{"compound": "Ta2Nb4C3", "space_group": "#164", "system": "-1.5% uniaxial strain along [1-100]", "method": "PBE", "strain averaged over the two transverse directions [%]": 0.436}
{"compound": "GePb2C2", "space_group": "R3m", "method": "rev-vdW-DF2", "N(E) within ~0.2 eV of EF [states/eV per atom]": 0.364}
{"compound": "WSSe", "system": "2D sheet, +0.75% uniaxial strain along a shortest lattice vector", "method": "Stillinger-Weber (force field)", "E_strain [meV atom⁻¹]": 0.640, "2D uniaxial stress σ (positive in tension) [N/m]": 0.908}
{"compound": "Al3GaP4", "space_group": "P-43m", "method": "HSE06@PBE", "calculated bandgap energy [eV]": 2.31}